Computed values

Formula	System	Functional	Remark	Result
a free-standing (101) film of 3 cation layers cut from tetragonal (P42/nmc) HfO2	indexed on a 3.6 × 3.6 × 5.2 Å cell, with 4 H2O taken up on each face per 45 Å² cell	LDA on r2SCAN+rVV10 geometries	not checked against measurements; it may have no barrier to the lower form; only metastable	energy with respect to the bulk monoclinic (P21/c) phase and isolated H$_{2}$O at 0 K -198.5 meV per cation
polar orthorhombic (Pca21) ZrO2 with Ce on 12.5% of the cation sites	(001) film at +2% biaxial strain, one quasi-random Zr28Ce4O64 cell, single domain, axis 1 the long one and 3 along the polarization as counted from fluorite	r2SCAN+rVV10	not checked against measurements	e33 -2.50 C/m²; e31 -2.98 C/m²; e32 -2.17 C/m²; e15 -0.47 C/m²; e24 0.56 C/m²
Cl located at the Σ5 (001) twist grain boundary of bcc Mo	on a Mo site at a distance of 0.4 Å from the grain boundary plane, 1 solute atom per 0.99 nm² of boundary	r²SCAN	this method missed its lab check	solute segregation energy, referenced to a substitutional site in bulk Mo (negative values favour segregation) -2.04 eV
the aqueous cleavage of the Ga-N bond of Ga(OH)2(H2O)-NHGa(OH)2(H2O) (a cluster model of GaN) by oxalic acid	3 further explicit waters, etchant at 1 mol/L, a path on which the metal first binds the new group	LC-ωPBE-D3(BJ)/SMD//B3LYP-D4	this method missed its lab check; in ωB97M-V/SMD it lies below a neighboring minimum, so is no barrier from that side; the vibrations don't confirm a saddle; includes the metal's uptake of water; the metal may hold too few waters; forms with a further bridge, which can be much lower, were left out	Gibbs free energy of the first transition state (Ga-O bond formation) relative to the separated reactants at 25 °C -7.7 kJ mol⁻¹